Crystal	Symmetry	Case	Functional	Remark	Result
ordered AgAlSeTe0.5S0.5	P1	-	mBEEF	-	calculated minimum vertical band gap 2.023 eV
ordered CaHf0.5Zr0.5Sb0.5P1.5	Pm	external pressure of 1 GPa	DFT-LDA	-	DOS near EF (about ±0.2 eV) 0.192 states/eV per atom
ordered GaP0.2As0.8	I-4	-	GFN1-xTB (tight binding)	-	elastic constant C44 38.24 GPa; Poisson's ratio (Voigt–Reuss–Hill average) 0.280; empirical Vickers hardness estimate 4.579 GPa; longitudinal acoustic velocity (polycrystalline average) 4.564 km s⁻¹; transverse sound velocity vt of the polycrystalline aggregate 2.524 km s⁻¹; Debye temperature (elastic) 291.5 K
ordered TiPtGe0.5Si0.5	P-4m2	ε_biax = +1.2% in the (001) plane	GGA-PBEsol	-	strain energy per atom 2.865 meV/atom; average in-plane normal stress (+ tensile, − compressive) 2.431 GPa
GaAl6N3As4	C2/m	-	GGA-PBEsol	-	bulk elastic modulus 90 GPa
Cd2ZnSeSTe	Imm2	-	M06-2X	-	calculated Eg 3.78 eV
Mg2ZnTe3	Cmc21	-	GGA-PBEsol	-	density ρ 4.359 g/cm3; average distance from each atom to its closest neighbor 2.685 angstrom; lattice parameter a 13.43 angstrom; unit cell dimension b 7.744 angstrom; lattice constant c 7.281 angstrom; average distance d_avg from Zn to the 4 nearest atoms 2.637 angstrom
chromium(II) sulfide	P63/mmc	using the CrSe cell parameters	r2SCAN+SOC	-	net spin moment 2.00 μ_B/atom
PtAu	Pm-3m	-	HSE06 hybrid DFT	-	volume 16.3 Å³/atom
TiBiTe2	P-6m2	-	PET-OMat-S (machine-learned potential)	-	min. optical phonon freq. at Γ (imag. as negative) 39.97 cm⁻¹
LiTiNO	P-6m2	-	GGA-PBEsol	-	orientationally averaged effective hole mass (harmonic average) 1.128 m0; modulus of rigidity (Hill average) 72.58 GPa; Hill-averaged Young's modulus 192.6 GPa; elastic constant C11 251.2 GPa; elastic constant C12 201.9 GPa
HfMoS3Te	P3m1	external pressure of 2 GPa	rVV10	-	volume 21.0 Å³/atom
ordered Zn0.5Cd0.5Te	P-4m2	-	Hartree-Fock	doubtful: it includes the strain energy of another functional's geometry	enthalpy of mixing ΔH_mix from the F-43m end members CdTe and ZnTe 10.26 meV/atom
anti-CdI2-type ditungsten carbide	-	-	r2SCAN meta-GGA	-	DOS near EF (about ±0.2 eV) 0.456 states/eV per atom; average band velocity magnitude at EF 7.081 10⁵ m/s; polarization-averaged intraband plasma energy 7.225 eV; intraband plasma frequency ωp (E ∥ ab) 6.629 eV; Drude plasma energy ħω_p along the c axis 8.289 eV; product of resistivity and electron mean free path, averaged over directions 7.260 10⁻¹⁶ Ω m²
ScAgSi	P-6m2	-	optB88-vdW	-	volume 17.6 Å³/atom
Pb2MgSn2S5	R-3m	-	GGA-PBEsol	-	DOS near EF (about ±0.2 eV) 0.027 states/eV per atom; modulus of rigidity (Hill average) 31.47 GPa; Hill-averaged Young's modulus 80.91 GPa; elastic constant C11 98.40 GPa; elastic constant C12 39.23 GPa; elastic constant C13 49.35 GPa
TiNi2Pb	Fm-3m	using the TiNi2Sn cell parameters	GGA-PBEsol	-	min. optical phonon freq. at Γ (imag. as negative) 133.1 cm⁻¹
Sn2TiS3Se3	P3m1	external pressure of 2 GPa	DFT-LDA	-	volume 20.8 Å³/atom
CoGaAl2	Cmcm	-	SevenNet-l3i5 (machine-learned potential)	-	modulus of rigidity (Hill average) 28.89 GPa; Hill-averaged Young's modulus 78.90 GPa; Poisson's ratio (Voigt–Reuss–Hill average) 0.365; longitudinal acoustic velocity (polycrystalline average) 5.085 km s⁻¹; transverse sound velocity vt of the polycrystalline aggregate 2.341 km s⁻¹; Debye temperature (elastic) 322.9 K
L12 Ni3Pd	Pm-3m	-	GGA-PBEsol	-	Debye temperature (elastic) 457.3 K
LuWN3	Pm	-	HSE06 hybrid DFT	-	electron effective mass m* 0.32 m0
ordered Ag2GeS2Te0.5Se0.5	Cm	-	GGA-PBEsol	-	formation energy per atom -0.18 eV atom⁻¹
Al2S2Se	I41md	-	r2SCAN+D4	-	calculated Eg 3.34 eV
LaInF6	Fm-3m	-	GGA-PBEsol	-	bulk elastic modulus 75 GPa